Simulation summary

Ag8CuNi (space group Cmmm), +3% (001) biaxial strain by DFT-r2SCAN => average of the two in-plane principal stresses (tension taken as positive) 2.319 GPa
SiO2 (space group P21/c), -1.5% (100) biaxial strain by non-SCC DFTB (tight binding) (remark: doubtful: the cells may differ in a second way, such as a distortion that only some of them made, so their differences needn't come from the stated change) => average of the two in-plane principal stresses (tension taken as positive) -0.331 GPa
Sn3Si4C3 (space group R3m), +3% (0001) biaxial strain by DFT-r2SCAN => average of the two in-plane principal stresses (tension taken as positive) 5.287 GPa
CsH2N (space group Cm), +2% biaxial strain in the (100) plane by PET-MAD-S 1.6 (machine-learned potential) (remark: doubtful: it relaxed to a cell whose proportions differ from the given one's by over 8%) => average of the two in-plane principal stresses (tension taken as positive) 0.367 GPa
Ag3As11 (space group Cm), +2% (001) biaxial strain by DFT-HSE06 (remark: doubtful: a label or description may not fit the structure that was computed) => average of the two in-plane principal stresses (tension taken as positive) 1.324 GPa
ordered Si0.5Ge0.5O2 (space group Cc), -0.8% (001) biaxial strain by rigid-ion Morse (force field) (remark: doubtful) => average of the two in-plane principal stresses (tension taken as positive) -1.653 GPa
Cs4Cu3Ag (space group Pmm2), +2% (001) biaxial strain by vdW-DF-cx => average of the two in-plane principal stresses (tension taken as positive) 0.418 GPa
Sn6STe5 (space group P-3m1), -4.5% (10-10) biaxial strain by DFT-PBEsol => average of the two in-plane principal stresses (tension taken as positive) -3.346 GPa
SrIn2O4 (space group Pnma), -3% biaxial strain in the (010) plane by DFT-PBEsol => average of the two in-plane principal stresses (tension taken as positive) -7.798 GPa
MgSc2GeO6 (space group P-3m1), (0001) biaxial strain, ε∥ = +1.6%, ε⊥ = 0 by DFT-r2SCAN => average of the two in-plane principal stresses (tension taken as positive) 4.571 GPa
montroydite (HgO) (space group Pnma), (001) biaxial strain, ε∥ = +2%, ε⊥ = 0 by r2SCAN+D3(BJ) => average of the two in-plane principal stresses (tension taken as positive) 2.339 GPa
CdPbGeO4 (space group Pmc21), -0.8% (100) biaxial strain by MACE-MPA-0 (machine-learned potential) => average of the two in-plane principal stresses (tension taken as positive) 2.016 GPa
Sr2Li2HfSe5 (space group C2/m), -0.5% biaxial strain in the (001) plane by BEEF-vdW => average of the two in-plane principal stresses (tension taken as positive) -0.452 GPa
As2OSeS (space group P1), (010) biaxial strain, ε∥ = -2.4%, ε⊥ = 0 by DFT (LDA) (remark: doubtful: it relaxed to a cell whose proportions differ from the given one's by over 8%) => average of the two in-plane principal stresses (tension taken as positive) -2.055 GPa